First-principles data

r2SCAN+D3(BJ) predicts that an iodine-for-sulfur substitution (site 3 of 4) in ordered In0.25Ga0.75S (space group P3m1, no. 156) (1 in 16) has a lattice parameter along the a axis of 3.638 Å, a lattice constant c of 16.36 Å, a mean distance between the dopant and its 3 nearest neighbours of 2.994 Å and a ΔV/V (per-atom volumes) of 3.144 %.
PBEsol predicts that HfTi3CN (space group Amm2, no. 38) has a lattice parameter along the a axis of 3.118 Å, a lattice parameter b of 6.984 Å and a lattice constant c of 7.279 Å.